Computed values

* K1 O4 Rb1 W1 (C2/m): r²SCAN V/N 19 Å³/atom